formula  system  functional  remark  result
Ir self-diffusion along the Σ11 (113)[1-10] symmetric tilt grain boundary in fcc Ir  -  RPBE  the same calculation in r2SCAN missed its lab check  migration barrier of the Ir vacancy (along [1-10]) 1.04 eV; migration barrier of the Ir vacancy (along [33-2]) 2.18 eV; migration barrier of the Ir self-interstitial (along [1-10]) 0.79 eV; migration barrier of the Ir self-interstitial (along [33-2]) 1.16 eV
reaction PtF6* → PtF5* + F* on Si-terminated PtSi(011) (axes b < a < c) precovered with 5.1 F per nm²  1.58 nm² cell  rev-vdW-DF2  this method missed its lab check on clean surfaces' barriers; the surface itself rearranges; an adsorbed state may be short-lived; the barrier may be too high, as the path starts above the reactants' lowest state; the layer rearranges into a higher form than its reference, and a lower one may exist; a lower path, on which other bonds change too, may exist; further bonds break past the saddle  activation barrier from the adsorbed reactant 0.47 eV
fluorinated hexagonal wurtzite (P6_3mc) ZnO(10-10) with 11.9 F/nm²  ligand transfer F* + B(NMe2)3 → NMe2* + BF(NMe2)2, which hands NMe2 to a top Zn atom (originally bonded to 4 F and 1 O), 1.34 nm² cell  r²SCAN+rVV10  this method missed its lab check on barriers; other bonds change too; the path was followed in a higher electronic state; the product has a lower form; the surface is metastable, as it has a lower form  overall barrier (largest rise from any state to a later one, desorption included) 1.21 eV
wurtzite gallium mononitride  substitutional P on the N site next to an interstitial F atom, net spin 1 μB at charge 0 and 0 μB at charge -1  DD-r²SCAN  one charge is never the lowest (negative U)  transition level above valence band (0/-1) 1.38 eV; transition level below conduction band (0/-1) 2.31 eV